Calculated properties

When a C atom (in C7H13HfN2; bonded to 3 H and N; one of 2 alike) of the adsorbed product of the step O-Hf(C5H5)(NMe2)2* + NH3 → O-Hf(C5H5)(NH2)(NMe2)* + HNMe2 (earlier: HfCp(NMe2)3 binds at O-H and loses NMe2 as HNMe2) on α-cristobalite SiO2(101) with 4.9 single silanols per nm² (coverage 0.61 per nm²) is calculated with r2SCAN ΔSCF on r2SCAN+rVV10 geometries (remark: not checked against measurements; the product may have lower forms), the C 1s core-level shift (CLS) from the C site with 3 H and one N as bonded neighbors in gas-phase Hf(C5H5)(NMe2)3 is 0.44 eV, the C 1s XPS binding energy shift due to initial-state effects, relative to C attached to 3 H and N in HfCp(NMe2)3 precursor vapor is 0.85 eV and the final-state (relaxation) contribution to the C 1s binding-energy shift vs C bound to 3 H and one N in gaseous CpHf(NMe2)3 is -0.41 eV.

When a C atom (in C6H19N3Sn; bonded to 3 H and N; one of 6 alike) of reacted Sn(NMe2)4 (split into C6H19N3Sn (with H from the slab, on Si) and C2H6N (on Si)) on Si(100)-(2×1) with every dimer capped by one OH and one H, the OH groups aligned on one side of the row (adsorbed at an areal density of 0.85/nm²) is calculated with PBEsol ΔSCF on r2SCAN+rVV10 geometries (remark: not checked against measurements; other products may be lower), the C 1s core-level shift (CLS) referenced to C with 3 H and one N as bonded neighbors in the isolated Sn(NMe2)4 molecule is -0.51 eV.

We ran PBEsol ΔSCF on r2SCAN+rVV10 geometries on a C atom (bonded to 2 C and Si) of intact adsorbed SiPh(OMe)3 on hydroxylated monoclinic HfO2 (-111) facet with 2.3 terminal OH and 2.3 μ-OH groups per nm² (adsorbed at an areal density of 0.76/nm²) (remark: not checked against measurements) and found that its core-level C 1s binding-energy shift (relative to C bonded to 2 C and Si in gaseous SiPh(OMe)3) is -0.89 eV.

We ran RPBE ΔSCF on r2SCAN+rVV10 geometries on a C atom (bonded to 3 H and Al) of intact adsorbed AlMe3 on O-precovered Ru(0001) (0.25 ML, hcp sites, 2×2) (adsorbed at an areal density of 0.99/nm²) (remark: not checked against measurements; partly dissociated, with a bond stretched by over 18%; at best metastable, as a reacted form is lower) and found that its C 1s CLS (reference: C bonded to 3 H and Al in TMAl gas, WF of the adsorbate-free surface added) is -0.96 eV.

When a C atom (bonded to 2 F and 2 C; one of 4 alike) of intact adsorbed octafluorocyclobutane on clean α-Al2O3(0001) (adsorbed at an areal density of 0.73/nm²) is calculated with HSE06 ΔSCF on r2SCAN+rVV10 geometries (remark: not checked against measurements; less sure, as electrons probably drifted into a level that the hole pulls down), the core-level C 1s binding-energy shift (relative to C bonded to 2 F and 2 C in gaseous C4F8) is -0.04 eV.